According to r²SCAN, the F-43m SiGe host with phosphorus incorporated at 1.56% of the germanium lattice positions (3.7×10²⁰ cm⁻³) (ordered alloy, periodic array of neutral dopants, at the undoped r2SCAN lattice, no spin-orbit coupling) (remark: the same calculation in HSE06 missed its lab check) has a calculated ΔE_g on doping (host-like band edges) of -0.017 eV. At the HSE06 on r²SCAN geometries level, Si3Ge:B (P-4m2, [B] = 7.5×10²⁰ cm⁻³, 6.25% of Ge sites) (ordered alloy, periodic array of neutral dopants, at the undoped r2SCAN lattice, no spin-orbit coupling) (remark: this method missed its lab check) shows a calculated ΔE_g on doping (host-like band edges) of -0.028 eV.